First-principles data

r2SCAN meta-GGA predicts that orthorhombic RuLa₃Ge₂ (space group Pnma) (remark: the crystal is unstable) has an energy liberated on incorporation of H₂ of 1.91 eV per molecule. r2SCAN meta-GGA predicts that A15 OsNb₃ (space group Pm-3n) has an energy liberated on incorporation of H₂ of 0.49 eV per molecule and a first-step gravimetric H₂ capacity of 0.86 %.